Computed values

## ZrOSe in P4/nmm, tetragonal
r²SCAN with independent particles and r²SCAN's gap, at long wavelengths results
long-wavelength birefringence in the independent-particle approximation: 0.044
static refractive index in the independent-particle approximation: 3.36

## TcIr2 in Cmcm, orthorhombic
r2SCAN meta-GGA results
mass per unit volume: 18.92 g cm⁻³
formation energy ΔE_cp relative to the most competing phases: -19 meV/atom
cohesion energy: 7.09 eV per atom
Fermi-level density of states: 0.62 per eV per atom